Simulation summary

Crystal & Space group & System & Theory & Room-temperature width of the acceptor's emission band [eV] & Defect's Huang-Rhys factor \\
\hline
tetragonal Pt$_2$La$_2$O$_5$ & P4$_2$/m, #84 & N replacing O ($\mathrm{N_{O}}$) & the study of a defect (r2SCAN, along one configuration coordinate) & 0.42 & 10.1 \\